r²SCAN run on Cd2Ge3O8 in C2/m finished: stiffness matrix element C46 = -13.1 GPa
r²SCAN run on Ag7Mn in Fm-3m finished: stiffness matrix element C11 = 122 GPa, stiffness matrix element C12 = 90.6 GPa, stiffness matrix element C44 = 46.0 GPa